Task: estimate the GLLB-SC result for Y2SnTe4 (space group Cm, monoclinic) (under an applied pressure of 1 GPa).
Answer: hole eff. mass (directional harmonic avg.) 0.686 m_0

Task: estimate the r2SCAN meta-GGA result for ordered Ga0.25Al0.75Sb0.25P0.25As0.5 (space group Imm2, orthorhombic) (Imm2 ordering, 100% unlike pairs).
Answer: conduction-band effective mass 0.17 m_0

Task: estimate the GGA-PBEsol result for K2SrZn2S4 (space group C2/m).
Answer: minimum optical phonon frequency ω_min at the Γ point (imaginary modes negative) 56.02 cm⁻¹, relative permittivity εr (electronic contribution, averaged over directions) 4.411 and orientationally averaged refractive index in the long-wavelength limit 2.100

Task: estimate the M06-SX result for CdSe (space group R-3m) (on the lattice of CdTe).
Answer: conduction-band effective mass 0.13 m_0
Measurements on unstrained CdSe (P63mc) find an electron mass of 0.13 m_e (mean value).

Task: estimate the r2SCAN meta-GGA result for MoP (space group P63/mmc, hexagonal) ((0001) in-plane biaxial strain of +2%, no out-of-plane cell relaxation).
Answer: minimum optical phonon frequency ω_min at the Γ point (imaginary modes negative) 156.7 cm⁻¹

Q: What does GGA-PBEsol give for TaRhCoZn (space group F-43m)?
A: The average volume per atom is 13.5 Å³/atom.

Q: What does DFT-LDA give for Cs3MnCl5 (space group I4/mcm, tetragonal)?
A: The maximum spin magnetic moment on a single atom is 4.265 μB.

Task: estimate the r2SCAN+D3(BJ) result for CO2-III (space group Cmce) (at 2 GPa).
Answer: hole eff. mass (directional harmonic avg.) 2.383 m_0